Calculated properties

| compound | space group | case | theory | remark | ΔEf [eV] |
|---|---|---|---|---|---|
| orthorhombic Cd2SSe | Pmm2 | neutral S vacancy defect (Vac(S)) (site 2 of 2), 24 atoms per supercell, pure elements as reference | PET-OMat-S (machine-learned potential) | - | 2.67 |
| orthorhombic Y3GaSi3 | Imm2 | neutral antisite Ga on the Si sublattice (Ga(Si)) (3-fold site), 35 atoms per supercell, pure elements as reference | PBEsol | - | 0.05 |
| In4HgSe3 | Pmn21 | neutral Hg-on-In antisite (site 1 of 3), 32-atom cell, from the pure elements | PBEsol | - | 0.61 |
| orthorhombic AcBr2I | Cmcm | neutral antisite Br on the I sublattice (Br(I)), 24 atoms per supercell, pure elements as reference | LDA | doubtful: it includes the strain energy of another functional's geometry | -0.32 |